formula; space group; theory; remark; result
orthorhombic Ni2Pb3S5; Cmmm; r2SCAN+rVV10; -; volume 21.1 Å³/atom
tetragonal Mo4TaW5; P4/mmm; rSCAN; doubtful; density of states within about 0.2 eV of the Fermi level 0.522 states/eV per atom
orthorhombic C2H6S2; P212121; r2SCAN+D3(BJ); -; volume 11.2 Å³/atom
monoclinic ordered In0.5Ga0.5BAs2; Cm; DFT (PBEsol); without LO-TO splitting; highest zone-center phonon 618 cm-1
tetragonal ordered Ba0.25Sr0.75S; P4/mmm; HSE06 hybrid DFT; doubtful: it includes the strain energy of another functional's geometry; formation energy -2.28 eV/atom
MgHfN2; P3m1; vdW-DF-C09; -; calculated smallest direct gap 3.203 eV
tetragonal CoIrMgZr; P4/nmm; DFT (PBEsol); -; volume 15.4 Å³/atom
cubic In2Pb; Fm-3m; DFT (PBEsol); doubtful; density of states within about 0.2 eV of the Fermi level 0.271 states/eV per atom